Calculated properties

Crystal, Symmetry, Method, Result
Cu2HgGeSe2Te2, Amm2, DFT (r2SCAN), density ρ 6.511 g/cm^3; mean nearest-neighbour distance 2.510 Å; lattice parameter a 8.496 Å; lattice constant b 8.497 Å; unit-cell parameter c 11.49 Å
Ga2SeTe2, R-3m, rVV10, density ρ 5.968 g/cm^3; mean nearest-neighbour distance 2.796 Å; lattice parameter a 4.078 Å; unit-cell parameter c 27.45 Å; ⟨d⟩ from the Ga site to its 6 NNs 2.841 Å
Al3GaN4, Pm-3m, DFT (r2SCAN), density ρ 5.025 g/cm^3; mean nearest-neighbour distance 2.044 Å; lattice parameter a 4.088 Å; ⟨d⟩ from the Ga site to its 6 NNs 2.044 Å
VPtSe4, C2/m, r²SCAN+rVV10, density ρ 7.393 g/cm^3; mean nearest-neighbour distance 2.513 Å; lattice parameter a 12.79 Å; lattice constant b 3.589 Å; unit-cell parameter c 6.316 Å; angle between the a and c axes of the conventional cell 119.5 degrees
Ti2N2Te, P-3m1, DFT (r2SCAN), density ρ 5.835 g/cm^3; mean nearest-neighbour distance 2.221 Å; lattice parameter a 3.451 Å; unit-cell parameter c 6.936 Å; ⟨d⟩ from the Te site to its 12 NNs 3.170 Å
Zr15Ru, Pm-3m, DFT (r2SCAN), density ρ 6.798 g/cm^3; mean nearest-neighbour distance 2.955 Å; lattice parameter a 7.107 Å; average distance from the Zr site to the atoms in its nearest-neighbour shell 3.231 Å
K2VI5Br, I4mm, DFT (r2SCAN), density ρ 4.094 g/cm^3; mean nearest-neighbour distance 2.913 Å; lattice parameter a 8.461 Å; unit-cell parameter c 9.559 Å; ⟨d⟩ from the K site to its 12 NNs 3.967 Å
SnMo2S4Te2, Cm, r²SCAN+rVV10, density ρ 5.432 g/cm^3; mean nearest-neighbour distance 2.526 Å; lattice parameter a 15.17 Å; lattice constant b 3.408 Å; unit-cell parameter c 8.891 Å; angle between the a and c axes of the conventional cell 112.6 degrees
RuAl5, P4/mmm, DFT (r2SCAN), density ρ 4.299 g/cm^3; mean nearest-neighbour distance 2.668 Å; lattice parameter a 3.000 Å; unit-cell parameter c 10.12 Å; ⟨d⟩ from the Ru site to its 12 NNs 2.690 Å
NbIrCo6, P4/mmm, DFT (PBEsol), density ρ 11.64 g/cm^3; mean nearest-neighbour distance 2.503 Å; lattice parameter a 3.565 Å; unit-cell parameter c 7.171 Å; ⟨d⟩ from the Nb site to its 12 NNs 2.546 Å
TaIn2, P6222, DFT (r2SCAN), density ρ 10.91 g/cm^3; mean nearest-neighbour distance 2.888 Å; lattice parameter a 5.427 Å; unit-cell parameter c 7.348 Å; ⟨d⟩ from the In site to its 10 NNs 3.048 Å
Ge7S3SeTe3, R3m, DFT (r2SCAN), density ρ 5.221 g/cm^3; mean nearest-neighbour distance 2.665 Å; lattice parameter a 3.979 Å; unit-cell parameter c 74.21 Å; ⟨d⟩ from the Ge site to its 6 NNs 2.921 Å